Calculated properties

reaction chd* → cyclo[CH2CHCHCHCHCH]* + H* on Ru(0001) precovered with 1.9 (Cp) per nm², 1.59 nm² cell, chd: 1,3-cyclohexadiene | harmonic transition-state theory on RPBE//rev-vdW-DF2 (remark: may be too fast, as any rise to the separated fragments isn't counted) | log10 of the forward rate coefficient in s⁻¹ at 200 °C: 11.9 | log10 of the forward rate coefficient in s⁻¹ at 300 °C: 12.1 | log10 of the forward rate coefficient in s⁻¹ at 400 °C: 12.3
Ir(CH2CHCH2)3(a) → Ir(CH2CHCH2)2(CH2CHCH)(a) + H(a) on the Ir(111) surface with a preadsorbed oxygen density of 5.0 atoms/nm², surface cell area 1.61 nm² | harmonic transition-state theory on RPBE//rev-vdW-DF2 (remark: the barrier may be far too high, as the top wasn't joined to the reactant; the barrier may be too low, as DFT didn't follow the whole path; no saddle, as the path falls straight to the products; may be too fast, as any rise to the separated fragments isn't counted; the reactant is unbound in this method, so this means little) | log10 of the forward rate coefficient in s⁻¹ at 200 °C: 1.5 | log10 of the forward rate coefficient in s⁻¹ at 300 °C: 3.4 | log10 of the forward rate coefficient in s⁻¹ at 400 °C: 4.8